DD-RSH-CAM predicts that Ca on Zr's site in ZrO2 (P42/nmc) has a displacement of the Ca atom from the lattice site (charge 0) of 0.09 Å.